Computed values

Calculations on an unsupported (-111) nanosheet comprising 6 cationic layers of m-Hf0.5Zr0.5O2 (P21/c) (Hf and Zr in alternate planes, bare, doped with 1 N for O and 1 F for O per 44 Å² cell, dopants in the outermost cation layer) with r²SCAN on r²SCAN+rVV10 geometries (remark: the same calculation in r2SCAN+rVV10 missed its lab check) yield a segregation energy relative to the middle of the film (negative if favorable) of -0.692 eV per N.
With r²SCAN on r²SCAN+rVV10 geometries, we obtain for a freestanding rutile-type SnO2 (P42/mnm) nanosheet with (110) faces and a thickness of 6 cation layers (2×1 in-plane supercell, bare slab, 2 N replacing O plus 1 O vacancy in a 43 Å² cell, dopants one cation layer below the surface) (remark: the same calculation in r2SCAN+rVV10 missed its lab check) a segregation energy relative to the middle of the film (negative if favorable) of -0.134 eV per N.
Calculations on a free-standing (110) film of 6 cation layers cut from rutile (P42/mnm) TiO2 (2×1 cell, bare, doped with 1 N for O and 1 F for O per 38 Å² cell, dopants in the second cation layer) with r²SCAN+rVV10 (remark: this method missed its lab check) yield a segregation energy relative to the middle of the film (negative if favorable) of 0.052 eV per N.
With one-shot HSE06 on r²SCAN+rVV10 orbitals and geometries, we obtain for a free-standing (001) film of 6 cation layers cut from antipolar orthorhombic (Pbca) HfO2 (indexed on a 10.0 × 5.2 × 5.0 Å cell, bare, doped with 2 N for O and 1 O vacancy per 52 Å² cell, dopants in the second cation layer) (remark: the same calculation in r2SCAN+rVV10 missed its lab check; includes a move of the O vacancy to the surface; includes a rearrangement of a face with the dopants in the middle) a segregation energy relative to the middle of the film (negative if favorable) of -0.601 eV per N.
With one-shot HSE06 on r²SCAN+rVV10 orbitals and geometries, we obtain for an unsupported (-111) nanosheet comprising 6 cationic layers of m-ZrO2 (P21/c) (bare, doped with 2 N for O and 1 O vacancy per 44 Å² cell, dopants in the second cation layer) (remark: the same calculation in r2SCAN+rVV10 missed its lab check; includes a move of the O vacancy to the surface) a segregation energy relative to the middle of the film (negative if favorable) of -0.447 eV per N.